First-principles data

When zinc telluride [F-43m] is calculated with rev-vdW-DF2, the shear modulus (VRH average) is 20.79 GPa, the aggregate Young's modulus Y (VRH) is 54.03 GPa, the C11 is 63.25 GPa, the C12 is 35.80 GPa and the C44 is 27.45 GPa. In the lab, ZnTe (F-43m) shows a shear modulus of 23.5 GPa, a Young's modulus of 61 GPa (literature aggregate value), a C11 of 72.2 GPa (cubic), a C12 of 40.78 GPa (cubic, single crystal, 298 K) and a C44 of 31.15 GPa (cubic, single crystal, 298 K, constant E). When TiWB3 [Cmcm] is calculated with WC, the electronic density of states near the Fermi level (within about 0.2 eV) is 0.373 states/eV per atom. We ran DFT-PBE on TiNi3GeSi3 [Pm] and found that its ΔH_f is -0.35 eV/atom. We ran DFT (LDA) on selenium [Pbam] and found that its electronic density of states near the Fermi level (within about 0.2 eV) is 0.479 states/eV per atom. When TiSn2S3Se3 [P3m1] is calculated with rev-vdW-DF2, the volume is 23.2 Å³ per atom. When collapsed tetragonal CaFe2As2 [I4/mmm] is calculated with PET-OMat-S (machine-learned potential) (remark: without LO-TO splitting), the ω_max(Γ) is 309 cm⁻¹. We ran vdW-DF-cx on Ga7CCl12 [R-3] and found that its electronic density of states near the Fermi level (within about 0.4 eV) is 0.155 states/eV per atom. We ran DFT (r2SCAN) on FeCoNi2 [Pmm2] (-0.5% [001] uniaxial strain) and found that its electronic density of states near the Fermi level (within about 0.2 eV) is 0.895 states/eV per atom, its mean Fermi velocity ⟨v_F⟩ is 2.965 10⁵ m/s, its spin polarisation near the Fermi level is -68.37 % and its largest local magnetic moment (spin contribution) is 2.960 μ_B. We ran PET-MAD-S 1.6 (machine-learned potential) on platinum silicide [P6_3mc] (remark: doubtful: it relaxed to a cell whose proportions differ from the given one's by over 8%) and found that its total-energy difference E − E_Pnma is 312.0 meV atom⁻¹. We ran DFT-PBE on SrCaVO4 [I4mm] (+4.5% shear strain between [110] and [001]) and found that its magnetization M is 0.12 μ_B/atom. We ran PET-OMAD-S (machine-learned potential) on ZrTaWSi6 [P2] and found that its bulk modulus K is 169 GPa. When Hf3Te4 [R-3m] (+1.5% (0001) biaxial strain) is calculated with PBE+D3(BJ), the volume is 27.5 Å³ per atom. When rock-salt titanium nitride is calculated with DFT (LDA), the electronic density of states near the Fermi level (within about 0.2 eV) is 0.390 states/eV per atom, the mean Fermi velocity ⟨v_F⟩ is 7.515 10⁵ m/s, the shear modulus (VRH average) is 213.2 GPa, the aggregate Young's modulus Y (VRH) is 525.0 GPa, the C11 is 698.3 GPa and the C12 is 139.6 GPa. Experimentally, it has a shear modulus of 192 GPa (cubic), a Young's modulus of 343 GPa, a C11 of 625 GPa (cubic) and a C12 of 171 GPa (cubic). We ran DFT-PBEsol on ordered Mg0.25Hg0.25Zn0.5Te [P-4m2] (-0.75% [100] uniaxial strain) and found that its calculated VBM–CBM gap is 0.59 eV. We ran HSE06@PBE on Zn2HfSnO6 [R3] (at 4 gigapascals) and found that its calculated VBM–CBM gap is 4.71 eV. When Mg3FeSi2O8 [Pmc2_1] (+2.25% [010] uniaxial strain) is calculated with SCAN, the largest local magnetic moment (spin contribution) is 3.661 μ_B.